First-principles data

Task: estimate the WC result for MgGaAlSeSTe2 [P1] (biaxial ε∥ = +1.5%, (010) plane).
Answer: computed direct band gap 1.778 eV

Task: estimate the DFT (PBEsol) result for RbH [R3m].
Answer: static dielectric constant ε0 8

Task: estimate the GFN1-xTB (tight binding) result for Ge3Si2C [P3m1] (biaxial ε∥ = -0.5%, (10-10) plane).
Answer: computed electronic band gap 0.0 eV

Q: What does r2SCAN meta-GGA give for IrBiS [Pca21]?
A: The formation energy from the elements is -0.3 eV per atom.

Task: estimate the DFT (PBEsol) result for NbRhCo2 [P4/mmm].
Answer: directionally averaged resistivity–mean free path product 9.092 10⁻¹⁶ Ω m², product of resistivity and electron mean free path in the ab plane 9.313 10⁻¹⁶ Ω m², bulk resistivity × MFP, c direction 8.679 10⁻¹⁶ Ω m², Hill-averaged Poisson ratio 0.264, polycrystalline P-wave velocity 6.696 km s⁻¹ and aggregate shear-wave velocity VS 3.791 km s⁻¹

Q: What does r2SCAN meta-GGA give for MnNi5Sn2N2 [I4/mmm]?
A: The computed electronic band gap is 0.0 eV.

Task: estimate the r²SCAN+rVV10 result for SrCaGe2Se4 [P2/m] (biaxial ε∥ = -1.2%, (001) plane).
Answer: computed direct band gap 1.655 eV

Q: What does r2SCAN meta-GGA give for rutile SnO2 [P42/mnm] (biaxial ε∥ = +1%, (100) plane)?
A: The energy relative to the unstrained structure is 2.155 meV/atom and the avg. in-plane stress (+ = tension) is 2.852 GPa.